BaCuBi2 [Cmcm] by r²SCAN+rVV10 => 6p-projected electron count per Bi site in the occupied bands 3.9, EF-referenced center of mass of the occupied Bi 6p partial DOS -2.61 eV
C19H15NOS2 [P2_1, monoclinic] by r²SCAN+rVV10 => 2p-projected electron count per C site in the occupied bands 2.8, VBM-referenced center of mass of the occupied C 2p partial DOS -4.61 eV, 1s-projected electron count per H site in the occupied bands 0.7, VBM-referenced center of mass of the occupied H 1s partial DOS -5.73 eV, 2p-projected electron count per O site in the occupied bands 4.7, VBM-referenced center of mass of the occupied O 2p partial DOS -3.68 eV
AlBiSr2O6 [Fm-3m, cubic] by DFT (r2SCAN) => 2p-projected electron count per O site in the occupied bands 5.2, VBM-referenced center of mass of the occupied O 2p partial DOS -2.10 eV
Ta3O8 [Pmma, orthorhombic] by DFT (r2SCAN) => 5d-projected electron count per Ta site in the occupied bands 2.2, EF-referenced center of mass of the occupied Ta 5d partial DOS -3.74 eV, 2p-projected electron count per O site in the occupied bands 4.8, EF-referenced center of mass of the occupied O 2p partial DOS -2.43 eV
GaMg5 [Cmmm, orthorhombic] by DFT (r2SCAN) => 4s-projected electron count per Ga site in the occupied bands 1.7, EF-referenced center of mass of the occupied Ga 4s partial DOS -6.12 eV, 4p-projected electron count per Ga site in the occupied bands 3.6, EF-referenced center of mass of the occupied Ga 4p partial DOS -2.50 eV
VThB4 [Cmmm, orthorhombic] by DFT (r2SCAN) => 6d-projected electron count per Th site in the occupied bands 2.5, EF-referenced center of mass of the occupied Th 6d partial DOS -3.63 eV, 5f-projected electron count per Th site in the occupied bands 0.6, EF-referenced center of mass of the occupied Th 5f partial DOS -2.23 eV, 3d-projected electron count per V site in the occupied bands 3.8, EF-referenced center of mass of the occupied V 3d partial DOS -1.76 eV
Ba3EuPa2O9 [C2] by DFT (r2SCAN) => 6d-projected electron count per Pa site in the occupied bands 1.6, VBM-referenced center of mass of the occupied Pa 6d partial DOS -6.24 eV, 5f-projected electron count per Pa site in the occupied bands 1.5, VBM-referenced center of mass of the occupied Pa 5f partial DOS -5.00 eV, 2p-projected electron count per O site in the occupied bands 4.8, VBM-referenced center of mass of the occupied O 2p partial DOS -5.22 eV
Ba2CoSbO6 [I4/mmm] by r²SCAN+U => 5p-projected electron count per Sb site in the occupied bands 1.1, VBM-referenced center of mass of the occupied Sb 5p partial DOS -4.46 eV, 2p-projected electron count per O site in the occupied bands 5.2, VBM-referenced center of mass of the occupied O 2p partial DOS -1.91 eV
Pd3FeLa2As4 [P-4m2, tetragonal] by DFT (r2SCAN) => 5d-projected electron count per La site in the occupied bands 2.1, EF-referenced center of mass of the occupied La 5d partial DOS -2.95 eV, 4f-projected electron count per La site in the occupied bands 0.2, EF-referenced center of mass of the occupied La 4f partial DOS -2.04 eV, 3d-projected electron count per Fe site in the occupied bands 6.7, EF-referenced center of mass of the occupied Fe 3d partial DOS -2.83 eV
BaNa6Br8 [Fm-3m, cubic] by r²SCAN+rVV10 => 5p-projected electron count per Ba site in the occupied bands 6.0, VBM-referenced center of mass of the occupied Ba 5p partial DOS -10.57 eV, 4p-projected electron count per Br site in the occupied bands 5.7, VBM-referenced center of mass of the occupied Br 4p partial DOS -0.87 eV
PtErGe2 [Immm, orthorhombic] by DFT (r2SCAN) => 4p-projected electron count per Ge site in the occupied bands 2.8, EF-referenced center of mass of the occupied Ge 4p partial DOS -3.88 eV
Sn6Fe6Ti [P6/mmm, hexagonal] by DFT (r2SCAN) => 5p-projected electron count per Sn site in the occupied bands 3.0, EF-referenced center of mass of the occupied Sn 5p partial DOS -3.77 eV
Au2PdSr5 [I4/mcm, tetragonal] by DFT (r2SCAN) => 4d-projected electron count per Pd site in the occupied bands 9.7, EF-referenced center of mass of the occupied Pd 4d partial DOS -2.36 eV, 5d-projected electron count per Au site in the occupied bands 9.9, EF-referenced center of mass of the occupied Au 5d partial DOS -4.86 eV
CsSiF5 [Imm2, orthorhombic] by DFT (r2SCAN) => 5p-projected electron count per Cs site in the occupied bands 6.0, VBM-referenced center of mass of the occupied Cs 5p partial DOS -4.04 eV, 3p-projected electron count per Si site in the occupied bands 0.6, VBM-referenced center of mass of the occupied Si 3p partial DOS -3.75 eV, 2p-projected electron count per F site in the occupied bands 5.7, VBM-referenced center of mass of the occupied F 2p partial DOS -2.02 eV
Sc2Ti4Al3C3 [C2/c] by DFT (r2SCAN) => 3d-projected electron count per Sc site in the occupied bands 1.7, EF-referenced center of mass of the occupied Sc 3d partial DOS -2.13 eV, 3d-projected electron count per Ti site in the occupied bands 2.8, EF-referenced center of mass of the occupied Ti 3d partial DOS -2.23 eV, 3p-projected electron count per Al site in the occupied bands 2.5, EF-referenced center of mass of the occupied Al 3p partial DOS -2.67 eV
SnZnMgSc [Pmmm, orthorhombic] by DFT (r2SCAN) => 3d-projected electron count per Sc site in the occupied bands 2.3, EF-referenced center of mass of the occupied Sc 3d partial DOS -1.79 eV, 3d-projected electron count per Zn site in the occupied bands 10, EF-referenced center of mass of the occupied Zn 3d partial DOS -7.52 eV, 5s-projected electron count per Sn site in the occupied bands 1.6, EF-referenced center of mass of the occupied Sn 5s partial DOS -7.95 eV
GaTl2NaI4 [P2/m, monoclinic] by r²SCAN+rVV10 => 6s-projected electron count per Tl site in the occupied bands 2.0, VBM-referenced center of mass of the occupied Tl 6s partial DOS -4.77 eV, 6p-projected electron count per Tl site in the occupied bands 1.0, 4s-projected electron count per Ga site in the occupied bands 2.0, VBM-referenced center of mass of the occupied Ga 4s partial DOS -3.72 eV, 4p-projected electron count per Ga site in the occupied bands 1.1
LaSiBi [Cmcm, orthorhombic] by r²SCAN+rVV10 => 5d-projected electron count per La site in the occupied bands 2.2, 4f-projected electron count per La site in the occupied bands 0.2, EF-referenced center of mass of the occupied La 4f partial DOS -1.46 eV, 3p-projected electron count per Si site in the occupied bands 2.7, 6s-projected electron count per Bi site in the occupied bands 1.7, EF-referenced center of mass of the occupied Bi 6s partial DOS -10.63 eV
CaAgScTe3 [Cmcm] by r²SCAN+rVV10 => 5p-projected electron count per Te site in the occupied bands 4.9, VBM-referenced center of mass of the occupied Te 5p partial DOS -2.75 eV
CrNiCl6 [P-31m, trigonal] by r²SCAN+U+rVV10 => 3d-projected electron count per Ni site in the occupied bands 8.3, EF-referenced center of mass of the occupied Ni 3d partial DOS -3.44 eV, 3d-projected electron count per Cr site in the occupied bands 4.5, EF-referenced center of mass of the occupied Cr 3d partial DOS -2.35 eV, 3p-projected electron count per Cl site in the occupied bands 5.4, EF-referenced center of mass of the occupied Cl 3p partial DOS -2.10 eV
Pt2NiB [Pnma, orthorhombic] by DFT (r2SCAN) => 3d-projected electron count per Ni site in the occupied bands 8.8, EF-referenced center of mass of the occupied Ni 3d partial DOS -1.75 eV, 5d-projected electron count per Pt site in the occupied bands 8.9, EF-referenced center of mass of the occupied Pt 5d partial DOS -4.00 eV, 2p-projected electron count per B site in the occupied bands 2.6, EF-referenced center of mass of the occupied B 2p partial DOS -5.50 eV
HfMgK2Te4 [P2/m, monoclinic] by r²SCAN+rVV10 => 3p-projected electron count per K site in the occupied bands 6.0, VBM-referenced center of mass of the occupied K 3p partial DOS -14.19 eV, 5d-projected electron count per Hf site in the occupied bands 2.6, 5s-projected electron count per Te site in the occupied bands 1.8, VBM-referenced center of mass of the occupied Te 5s partial DOS -10.52 eV, 5p-projected electron count per Te site in the occupied bands 4.9
C13H9Cl2NO3S [P-1, triclinic] by r²SCAN+rVV10 => 2p-projected electron count per C site in the occupied bands 2.7, VBM-referenced center of mass of the occupied C 2p partial DOS -4.55 eV, 1s-projected electron count per H site in the occupied bands 0.7, VBM-referenced center of mass of the occupied H 1s partial DOS -5.75 eV, 2p-projected electron count per O site in the occupied bands 4.7, VBM-referenced center of mass of the occupied O 2p partial DOS -3.52 eV
In3Pt2Ti2Sc [Amm2, orthorhombic] by DFT (r2SCAN) => 3d-projected electron count per Sc site in the occupied bands 1.9, EF-referenced center of mass of the occupied Sc 3d partial DOS -2.57 eV, 3d-projected electron count per Ti site in the occupied bands 2.8, EF-referenced center of mass of the occupied Ti 3d partial DOS -2.16 eV, 5d-projected electron count per Pt site in the occupied bands 8.9, EF-referenced center of mass of the occupied Pt 5d partial DOS -4.17 eV
Y4PdSeS2 [P2/m] by DFT (r2SCAN) => 4d-projected electron count per Y site in the occupied bands 2.1, 4d-projected electron count per Pd site in the occupied bands 9.3, EF-referenced center of mass of the occupied Pd 4d partial DOS -3.51 eV, 4p-projected electron count per Se site in the occupied bands 4.6, EF-referenced center of mass of the occupied Se 4p partial DOS -4.81 eV, 3p-projected electron count per S site in the occupied bands 4.6
TlNa2PSe4 [P-42_1c, tetragonal] by r²SCAN+rVV10 => 6s-projected electron count per Tl site in the occupied bands 1.9, VBM-referenced center of mass of the occupied Tl 6s partial DOS -4.25 eV, 6p-projected electron count per Tl site in the occupied bands 1.1, 3p-projected electron count per P site in the occupied bands 2.9, 4p-projected electron count per Se site in the occupied bands 4.6, VBM-referenced center of mass of the occupied Se 4p partial DOS -2.01 eV
K3Na3CaI8 [R-3m] by r²SCAN+rVV10 => 3p-projected electron count per K site in the occupied bands 6.0, VBM-referenced center of mass of the occupied K 3p partial DOS -12.46 eV, 5p-projected electron count per I site in the occupied bands 5.7, VBM-referenced center of mass of the occupied I 5p partial DOS -0.86 eV
SnIn3La12 [P4/mmm, tetragonal] by DFT (r2SCAN) => 5p-projected electron count per In site in the occupied bands 2.2, EF-referenced center of mass of the occupied In 5p partial DOS -1.17 eV, 5s-projected electron count per Sn site in the occupied bands 1.3, EF-referenced center of mass of the occupied Sn 5s partial DOS -7.11 eV, 5p-projected electron count per Sn site in the occupied bands 2.8, EF-referenced center of mass of the occupied Sn 5p partial DOS -1.88 eV
SnAg2GeBr6 [R3, rhombohedral] by r²SCAN+rVV10 => 4d-projected electron count per Ag site in the occupied bands 9.9, VBM-referenced center of mass of the occupied Ag 4d partial DOS -2.42 eV, 5s-projected electron count per Sn site in the occupied bands 1.9, VBM-referenced center of mass of the occupied Sn 5s partial DOS -5.26 eV, 5p-projected electron count per Sn site in the occupied bands 1.5, 4s-projected electron count per Ge site in the occupied bands 1.9
RuLaF6 [Fm-3m, cubic] by DFT (r2SCAN) => 2p-projected electron count per F site in the occupied bands 5.5, VBM-referenced center of mass of the occupied F 2p partial DOS -5.38 eV
LaYMn2Si2 [P4mm] by DFT (r2SCAN) => 5d-projected electron count per La site in the occupied bands 2.4, EF-referenced center of mass of the occupied La 5d partial DOS -2.17 eV, 4f-projected electron count per La site in the occupied bands 0.2, EF-referenced center of mass of the occupied La 4f partial DOS -1.75 eV, 4d-projected electron count per Y site in the occupied bands 2.0, EF-referenced center of mass of the occupied Y 4d partial DOS -2.20 eV
PdCoLa4 [C2/c, monoclinic] by DFT (r2SCAN) => 5d-projected electron count per La site in the occupied bands 2.2, EF-referenced center of mass of the occupied La 5d partial DOS -1.51 eV, 4f-projected electron count per La site in the occupied bands 0.2, EF-referenced center of mass of the occupied La 4f partial DOS -1.55 eV, 3d-projected electron count per Co site in the occupied bands 7.9, EF-referenced center of mass of the occupied Co 3d partial DOS -1.87 eV